BaCaTc2O6 (I4/mcm) | r²SCAN | atomic volume: 12.5 A^3/atom
NiTmCaGe3 (Cmmm, no. 65) | r²SCAN | atomic volume: 19.8 A^3/atom
AlSeI (P3m1, no. 156) | a learned potential, which relaxed it where DFT didn't | MLFF-relaxed volume: 29.54 A^3/atom | MLFF formation energy at the MLFF-optimized geometry: -0.913 eV atom⁻¹ | energy relative to competing phases after MLIP-only relaxation: 58 meV/atom
FeF3 (Cmcm, no. 63) | r²SCAN+U | magnetic moment: 0.00 μB per atom